Computed values

a-InGaZnO4 obtained at a quenching rate of 3 K ps⁻¹, O atom (neighbours Zn at 1.96 Å (which has 4 O), In at 2.04 Å (4 O), In at 2.13 Å (6 O), Zn at 2.15 Å (3 O); 2.62 Å from the defect) at an O vacancy (charge 0; the missing O was bonded to 1 In, 1 Ga and 2 Zn; nearest metals Zn at 1.7 Å, Ga at 1.8 Å, Zn at 2.3 Å, In at 2.4 Å and Zn at 2.9 Å), broadening width 1 eV, energies corrected to reproduce the experimental peak in ZnO | r2SCAN with half a core hole (remark: such values missed their lab check; a learned potential made the glass) | onset of the O K-edge absorption (where the cross-section reaches 0.25 Mb): 531.05 eV | centroid of the O K-edge absorption (over 528 to 548 eV): 538.44 eV | peak energy of the O K-edge absorption (1st of 4 peaks): 531.8 eV | peak energy of the O K-edge absorption (2nd of 4 peaks): 534.9 eV | peak energy of the O K-edge absorption (3rd of 4 peaks): 537.4 eV | peak energy of the O K-edge absorption (4th of 4 peaks): 539.7 eV